First-principles data

intermetallic TaNbGa (Fmm2, orthorhombic)
functional: RPA@r²SCAN
ΔH_mix relative to Nb2Ga (I4/mmm) and Ta2Ga (I4/mmm): 3.435 meV atom⁻¹